DFT results

compound  symmetry  case  functional  remark  pair interaction energy (negative = attractive) [eV]
Ta₂Fe₇NiRh₂  No. 35  dopants on nearby sites  DFT (r2SCAN)  doubtful  0.028
Ga₈As₅SeSb₂  No. 5  well-separated dopants  r2SCAN+D3(BJ)-ATM  doubtful: it includes the strain energy of another functional's geometry  0.054
K₈CaSe₉  No. 8  well-separated dopants  DFT-LDA  doubtful: it includes the strain energy of another functional's geometry  0.522
Nb₈MoRh₇  No. 69  dopants on nearby sites  DFT (r2SCAN)  doubtful  -0.219